Crystal & Case & Method & Remark & Initial-state O 1s core-level binding energy shift relative to the O average in the defect-free film [eV] & Initial-state ΔBE(O 1s) vs. the same atom without the defect [eV] \\
\hline
non-crystalline In–Ga–Zn oxide with [In]:[Ga]:[Zn] = 3:1:1 & O atom (bonded to 2 In, 1 Ga and 1 Zn; 3.50 Å from the defect) at an O vacancy with one H 2.7 Å away (charge -1; as H on metal; the missing O was bonded to 4 In; the metals nearest to the vacant site are In at 1.9 Å, In at 2.3 Å, In at 2.6 Å, In at 2.7 Å and In at 2.8 Å) & r2SCAN & not checked against measurements; a learned potential made the glass; it may ionize in a larger cell; metals trap two of the electrons, and in HSE06 such forms are almost never as stable as charge +1; without the cell's charged background, about 0.2 eV higher per unit of positive charge; with the core hole its sign may differ & -0.21 & 0.51 \\
amorphous indium-gallium oxide (2:1 In:Ga) & O atom (bonded to 3 In; 3.93 Å from the defect) at interstitial H (charge -1; as H on metal; nearest metals In at 1.8 Å, In at 2.0 Å, In at 2.1 Å, Ga at 3.2 Å and In at 3.5 Å) & r2SCAN & not checked against measurements; a learned potential made the glass; usually not the lowest form at this charge; without the cell's charged background, about 0.2 eV higher per unit of positive charge; with the core hole its sign may differ & -0.67 & -0.28 \\
amorphous indium-zinc oxide (5:1 In:Zn) & O atom (bonded to 3 In and 1 Zn; 3.07 Å from the defect) at an O vacancy holding two H (charge 0; as two H on metals; the missing O was bonded to 3 In; nearest metals In at 1.8 Å, In at 2.2 Å, In at 2.3 Å, In at 3.1 Å and In at 3.3 Å) & r2SCAN & not checked against measurements; a learned potential made the glass; includes a lasting rearrangement of the glass; with the core hole its sign may differ & 0.19 & 0.16 \\
amorphous gallium-zinc oxide (1:1 Ga:Zn) & O atom (bonded to 2 Ga and 2 Zn; 3.96 Å from the defect) at interstitial H (charge -1; as a hydroxyl; nearest metals Zn at 2.2 Å, Zn at 2.3 Å, Zn at 2.4 Å, Zn at 2.5 Å and Zn at 2.8 Å) & r2SCAN & not checked against measurements; a learned potential made the glass; metals trap two of the electrons; includes a lasting rearrangement of the glass; without the cell's charged background, about 0.2 eV higher per unit of positive charge; with the core hole its sign may differ & 0.02 & 0.15 \\
non-crystalline In–Ga–Zn oxide with [In]:[Ga]:[Zn] = 5:1:6 & O atom (bonded to 2 In and 2 Zn; 3.36 Å from the defect) at an O vacancy (charge 0; the missing O was bonded to 4 Zn; nearest metals Zn at 1.5 Å, Zn at 1.6 Å, Zn at 1.7 Å, Zn at 2.9 Å and Zn at 3.2 Å) & r2SCAN & not checked against measurements; a learned potential made the glass; with the core hole its sign may differ & -0.14 & 0.03 \\
amorphous In2O3 & O atom (bonded to 4 In; 2.31 Å from the defect) at interstitial H (charge +1; as a hydroxyl; nearest metals In at 2.4 Å, In at 2.4 Å, In at 2.5 Å, In at 2.7 Å and In at 3.5 Å) & r2SCAN & not checked against measurements; a learned potential made the glass; the structure isn't a minimum in HSE06; without the cell's charged background, about 0.2 eV higher per unit of positive charge; with the core hole its sign may differ & -0.11 & -0.11 \\
amorphous InGaZnO4 & O atom (bonded to 2 In and 2 Ga; 3.59 Å from the defect) at interstitial H (charge -1; as H on metal; nearest metals Ga at 1.7 Å, Zn at 1.7 Å, Zn at 2.7 Å, Ga at 3.3 Å and Ga at 3.3 Å) & r2SCAN & not checked against measurements; a learned potential made the glass; usually not the lowest form at this charge; includes a lasting rearrangement of the glass; without the cell's charged background, about 0.2 eV higher per unit of positive charge; with the core hole its sign may differ & -0.22 & -0.36 \\
amorphous In-Ga-Zn oxide (In:Ga:Zn = 1:2:1) & O atom (bonded to 2 Ga and 1 Zn; 3.42 Å from the defect) at interstitial H (charge +1; as a hydroxyl; nearest metals Ga at 2.4 Å, Zn at 2.6 Å, Ga at 2.7 Å, Ga at 3.3 Å and In at 3.4 Å) & r2SCAN & not checked against measurements; a learned potential made the glass; without the cell's charged background, about 0.2 eV higher per unit of positive charge; with the core hole its sign may differ & 0.28 & 0.13 \\
non-crystalline In–Ga–Zn oxide with [In]:[Ga]:[Zn] = 2:1:3 & O atom (bonded to 2 In and 2 Zn; 2.60 Å from the defect) at interstitial H (charge +1; as a hydroxyl; nearest metals Zn at 2.4 Å, Zn at 2.4 Å, In at 2.5 Å, In at 2.6 Å and In at 2.7 Å) & r2SCAN & not checked against measurements; a learned potential made the glass; without the cell's charged background, about 0.2 eV higher per unit of positive charge; with the core hole its sign may differ & 0.05 & 0.03 \\
amorphous indium-zinc oxide (1:1 In:Zn) & O atom (bonded to 2 In and 2 Zn; 3.54 Å from the defect) at an O vacancy (charge 0; the missing O was bonded to 1 In and 2 Zn; nearest metals Zn at 1.4 Å, Zn at 1.7 Å, In at 1.9 Å, Zn at 3.4 Å and Zn at 3.5 Å) & r2SCAN & not checked against measurements; a learned potential made the glass; with the core hole its sign may differ & -0.01 & -0.07 \\
amorphous gallium-zinc oxide (2:1 Ga:Zn) & O atom (bonded to 3 Ga; 3.48 Å from the defect) at an O vacancy with two H 3.4 and 5.8 Å away (charge +2; as one H on metal and a hydroxyl; the missing O was bonded to 2 Ga and 1 Zn; the metals nearest to the vacant site are Ga at 1.7 Å, Ga at 2.0 Å, Zn at 2.2 Å, Ga at 3.3 Å and Zn at 3.4 Å) & r2SCAN & not checked against measurements; a learned potential made the glass; includes a lasting rearrangement of the glass; without the cell's charged background, about 0.2 eV higher per unit of positive charge; with the core hole its sign may differ & 0.23 & 0.05 \\
non-crystalline In–Ga–Zn oxide with [In]:[Ga]:[Zn] = 5:1:3 & O atom (bonded to 2 In and 2 Zn; 3.46 Å from the defect) at an O vacancy (charge 0; the missing O was bonded to 2 In and 2 Zn; nearest metals Zn at 1.6 Å, Zn at 1.7 Å, In at 2.0 Å, In at 2.3 Å and Ga at 3.3 Å) & r2SCAN & not checked against measurements; a learned potential made the glass; the structure isn't a minimum in HSE06; with the core hole its sign may differ & -0.17 & 0.00 \\
amorphous In-Ga-Zn oxide (In:Ga:Zn = 1:1:2) & O atom (bonded to 1 Ga and 2 Zn; to 1 Ga and 3 Zn without the defect; 1.80 Å from the defect) at an O vacancy holding two H (charge +2; as one H on metal and a hydroxyl; the missing O was bonded to 2 In and 2 Zn; nearest metals Zn at 1.9 Å, In at 2.2 Å, In at 2.5 Å, Zn at 2.6 Å and Ga at 3.3 Å) & r2SCAN & not checked against measurements; a learned potential made the glass; without the cell's charged background, about 0.2 eV higher per unit of positive charge; with the core hole its sign may differ & 0.49 & 0.03 \\
non-crystalline In–Ga–Zn oxide with [In]:[Ga]:[Zn] = 2:1:1 & O atom (of a hydroxyl; neighbours Ga at 1.87 Å (which has 4 O), In at 2.17 Å (6 O); H at 0.983 Å; 0.98 Å from the defect) at interstitial H (charge +1; as a hydroxyl; nearest metals Ga at 2.3 Å, In at 2.6 Å, In at 2.8 Å, Ga at 3.1 Å and In at 3.2 Å) & r2SCAN & not checked against measurements; a learned potential made the glass; includes a lasting rearrangement of the glass; without the cell's charged background, about 0.2 eV higher per unit of positive charge; with the core hole its sign may differ & 0.75 & 1.54 \\
amorphous Ga-Zn oxide (Ga:Zn = 1:5) & O atom (bonded to 4 Zn; 3.51 Å from the defect) at interstitial H (charge -1; as a hydroxyl; nearest metals Zn at 2.5 Å, Zn at 2.5 Å, Zn at 3.3 Å, Zn at 3.4 Å and Zn at 3.6 Å) & r2SCAN & not checked against measurements; a learned potential made the glass; it may ionize in a larger cell; metals trap two of the electrons, and in HSE06 such forms are almost never as stable as charge +1; without the cell's charged background, about 0.2 eV higher per unit of positive charge; with the core hole its sign may differ & 0.20 & -0.10 \\
amorphous gallium-zinc oxide (5:1 Ga:Zn) & O atom (bonded to 2 Ga and 2 Zn; 3.66 Å from the defect) at an O vacancy (charge +2; the missing O was bonded to 2 Ga and 1 Zn; nearest metals Zn at 2.2 Å, Ga at 2.4 Å, Ga at 2.9 Å, Zn at 3.3 Å and Ga at 3.3 Å) & r2SCAN & not checked against measurements; a learned potential made the glass; includes a lasting rearrangement of the glass; without the cell's charged background, about 0.2 eV higher per unit of positive charge; with the core hole its sign may differ & 0.41 & 0.61 \\